{"compound": "zinc blende Si0.5Ge0.5", "space_group": "F-43m", "system": "Pd dopant on a Si site, an ordered alloy, charge -1, spin 1/2, about C1 symmetry, nucleus: Pd with 4 Ge at 2.39 to 2.42 Å, part of the defect and with the most spin", "method": "r2SCAN on HSE06 geometries", "remark": "transition-metal guests' couplings missed their lab check; not the lowest state that a search found; the ground state is unsure; sensitive to the k-mesh; the orbital term is left out, and may be large", "isotropic ¹⁰⁵Pd hyperfine coupling a [MHz]": 13.0, "b(¹⁰⁵Pd) [A∥ = a + 2b] [MHz]": -19.2}